[r2SCAN meta-GGA] baddeleyite-type HfO2, Ti_i, total magnetic moment 0 μB for q = +4 and 1 μB for q = +3 (remark: from an extrapolated curve; such barriers missed their lab check, and real ones can be far lower): classical thermal barrier for electron capture from the 1D configuration-coordinate model, starting charge state +4 = 1.33 eV